Simulation summary

We ran r2SCAN+rVV10 on tetragonal Cu2IBr (space group P-4m2, tetragonal) and found that its bulk modulus is 50 GPa.

We ran DFT-PBE on hexagonal ZrBeSi (space group P6_3/mmc, hexagonal) and found that its bulk modulus is 140 GPa.

When ZrPSe (space group P4/nmm) is calculated with DFT-r2SCAN, the bulk modulus is 41 GPa.

We ran r2SCAN+rVV10 on triclinic TlSbS2 (space group P-1, triclinic) and found that its bulk modulus is 24 GPa.

When tetragonal CsAuO (space group I4/mmm, tetragonal) is calculated with r2SCAN+rVV10, the bulk modulus is 30 GPa.

We ran r2SCAN+rVV10 on rhombohedral K2Ti(BO3)2 (space group R-3m, rhombohedral) and found that its bulk modulus is 97 GPa.

We ran r2SCAN+U on SrCo2V2O8 (space group I41cd) and found that its bulk modulus is 94 GPa.

We ran DFT-PBE on L12 VPt3 and found that its bulk modulus is 240 GPa.

When TiFeRuGe (space group F-43m) is calculated with DFT-r2SCAN, the bulk modulus is 237 GPa.

We ran DFT-r2SCAN on NiCu3Sb2 (space group P-4m2) and found that its bulk modulus is 108 GPa.

We ran DFT-r2SCAN on monoclinic KNaZnO2 (space group C2/c, monoclinic) and found that its bulk modulus is 62 GPa.

We ran DFT-r2SCAN on orthorhombic ScMgGe (space group Pnma, orthorhombic) and found that its bulk modulus is 76 GPa.